compound; symmetry; system; method; result
SrGe(BO3)2; R-3; (10-14) surface plane; r²SCAN; IP 6.6 eV
bismuth magnesium manganese oxide Bi2MgMnO6; P2_1/c; -; r2SCAN with the gap of HSE06, with independent particles; "film k at 365 nm 0.60; 365 nm refractive index (RI) of the film 3.22"